First-principles data

clean (110) face of AlSb, neutral N atom on Sb's site, 1.61 nm² cell by RPBE//r2SCAN+rVV10 (remark: r2SCAN+rVV10 missed its lab check) → E_seg (layer 6 → top layer), negative if favorable -0.82 eV, E_seg(6→2), negative = favourable -0.60 eV, ΔE_seg from layer 6 to layer 3, negative when the atom prefers layer 3 0.06 eV, energy of the atom in the fourth layer relative to the sixth layer -0.10 eV
amorphous SiBCN (hydrogen content 8 at.%, cell composition Si₂₈B₂₄N₅₄C₈H₁₀), reaction B-C + HBr → B-Br + H-C of one molecule with one B-C bond, at one 1.72 Å bond picked for a low transition state, with the attacked B bonded to 1 N and 2 C, and the leaving C to 4 B at angles of 87°, 109° and 119° to the bond, before the molecule comes by r2SCAN+rVV10 (remark: the glass is a bond-switching model) → Bader effective charge of the B being attacked 1.93 e, net Bader charge on the departing C -2.48 e
α-cristobalite SiO₂(101) with a single-silanol density of 4.9 nm⁻², band of the Si-O stretch of OH bonded to Si (mixed with the bend of OH bonded to Si; motion of the slab's own bonds; the lower in wavenumber of 2 such; 3 modes per cell) at the reacting site before the step Al-O-H* + HfCl4 → Al-O-HfCl3* + HCl (earlier: AlMe3 monomer binds at O-H and loses Me as CH4, then H2O replaces the grafted group's Me with OH, releasing CH4 (twice)), 1.6 nm² cell by DFT (PBEsol) (remark: such values missed their lab check in r2SCAN+rVV10) → intensity-weighted mean harmonic frequency 896 cm-1
fluorinated α-phase Al₂O₃(0001) with 10.2 F per square nanometre, ligand transfer F* + SiCl4 → Cl* + SiFCl3, which hands Cl to a top Al atom (originally bonded to 2 O and 2 F; already with 1 Cl in place of as many F), 1.37 nm² cell by rev-vdW-DF2//r2SCAN+rVV10 (remark: not checked against measurements; other bonds change too; the product has a lower form; the starting surface has a lower form) → overall reaction energy, separated reactants to separated products 2.16 eV, desorption energy of the volatile product 1.60 eV
hydrogenated amorphous silicon (a-Si:H) containing 10% hydrogen (H₁₂Si₁₀₈ supercell), reaction Si-H + HCl → Si-Cl + H2 of one molecule with one Si-H bond, mean over 3 typical bonds by r2SCAN on r2SCAN+rVV10 geometries (remark: the same calculation in r2SCAN+rVV10 missed its lab check on reaction energies; a learned potential made the glass; some cells of the glass have a lower form) → E_products − E_reactants (free molecule and empty glass as reactants, byproduct removed to the gas phase) -0.11 eV
single adatom of Nb at a step of type A (square microfacet) on Ru(0001) by RPBE → adatom energy at the step bottom relative to the terrace -1.013 eV
substitutional Mg on the site of a threefold Al with three N neighbours, near an interface of Si₃N₄ on polar Al₀.₂₅Ga₀.₇₅N, 0.7 Å into the Al0.25Ga0.75N from interface 1, the metal face, (0001), of Al0.25Ga0.75N against Si3N4 by HISS (remark: one site in one model; shallow levels aren't counted) → stable charge state across the Al₀.₂₅Ga₀.₇₅N band gap 0.00 e
YAG (Y3Al5O12) [Ia-3d], Re on Al's site, on the 16a site with 6 O neighbours at a mean 1.92 Å, in the growth that favours it most, with chemical potentials relative to the elements of 0 eV for Re and -4.69 eV for Al by r2SCAN with HSE06 band edges (remark: an unsure finite-size correction; not checked against measurements) → E_f(q = +4, EF = E_VBM) -6.75 eV, E_f(q = +3, EF = E_VBM) -6.09 eV
(1̄11) facet of monoclinic HfO₂, bare before replacement of O by 2 Cl at 0.8 nm⁻², recoil ejection of HfCl2 from the surface, kick along the outward normal to the group HfCl2 as a whole with ligands that it shared with its neighbours, which has 5 Hf-O and 3 Cl-Hf bonds to the surface and whose Hf lies 1.77 Å below the highest atom, 1.31 nm² cell at 0 K by HSE06 on r2SCAN geometries (remark: not checked against measurements; may be of another electronic state than r2SCAN's) → E_removal (neutral HfCl₂ to infinite separation, unrelaxed) 19.68 eV
interstitial hydrogen in amorphous InGaZnO₄ quenched at 3 K/ps, 168-atom sample no. 6 by HSE06 (relaxed in HSE06) (remark: a learned potential made the glass; the activation energy is too high, to judge by measurements) → long-range migration enthalpy Em from the ground-state site, q = +1 1.31 eV
sublimation 1/2 Zn2(C6H14O2PSe2)4(s) → ZnC12H28O4P2Se4(g) (C6H14O2PSe2 has SMILES CC(C)OP(=[Se])([Se-])OC(C)C), molecular crystal, space group C2/c, 2 formula units per primitive cell by PBE0-D4//rev-vdW-DF2 (remark: the same calculation in rev-vdW-DF2 missed its lab check on differences between like compounds) → ΔE_sub (static, no vibrations) 146.8 kJ/mol, ΔH_sub(298 K) estimated as ΔE_static − 2RT 141.8 kJ/mol
amorphous InZnO_x (In/Zn = 2/1), In atom (bonded to 5 O; 3.36 Å from the defect) at an O vacancy (charge 0; the missing O was bonded to 3 In; nearest metals In at 1.3 Å, In at 1.7 Å, In at 3.4 Å, Zn at 3.5 Å and In at 3.5 Å) by DFT (r2SCAN) (remark: such values missed their lab check, which had only other elements; a learned potential made the glass; the structure isn't a minimum in HSE06; it may ionize in a larger cell; includes a lasting rearrangement of the glass) → quadrupole coupling constant C_Q of ¹¹⁵In -202 MHz, EFG asymmetry parameter η 0.61